Computed values

ordered Sn$_{0.125}$Ge$_{0.75}$Si$_{0.125}$ in P3m1 by LDA → unit cell dimension a 4.024 angstrom, c lattice constant 13.24 angstrom